{"formula": "Ga3InCd2O8", "sg": "No. 166", "case": "lattice fixed to that of Zn2InGa3O8", "xc": "DSH", "calculated minimum vertical band gap [eV]": 4.832}
{"formula": "AuPd3Ca2", "sg": "No. 166", "xc": "r2SCAN+rVV10", "formation energy per atom [eV per atom]": -0.73}
{"formula": "In2STe2", "sg": "No. 109", "xc": "r2SCAN+D3(BJ)", "calculated bandgap energy [eV]": 1.53}
{"formula": "alpha-quartz GeO2", "sg": "P3121", "case": "-1.5% biaxial strain in the (0001) plane", "xc": "LDA", "strain energy [meV/atom]": 1.440, "direction-averaged in-plane stress σip (positive for tension) [GPa]": -1.278}
{"formula": "NaLi3B2F10", "sg": "C2/m", "xc": "GGA-PBEsol", "average electron effective mass [m0]": 0.69}
{"formula": "CrCuTe4", "sg": "P2/m", "case": "-3% biaxial strain in the (100) plane", "xc": "r²SCAN", "calculated bandgap energy [eV]": 0.00}
{"formula": "Sc3YC2Se2", "sg": "No. 156", "xc": "SevenNet-0 (machine-learned potential)", "incompressibility [GPa]": 111}
{"formula": "In2Al2P3As", "sg": "R3m", "case": "-1% uniaxial strain along [0001]", "xc": "r²SCAN", "volume per atom [Å3/atom]": 23.5}